| Compound | Symmetry | System | Functional | Minimum energy found with respect to the nearest pair for charge -3 and defect–defect distance 4.54 Å [eV] |
|---|---|---|---|---|
| monoclinic HfO2 | P21/c | In-Sr pair (In(Hf)–Sr(Hf)) | DFT (r2SCAN) | -0.07 |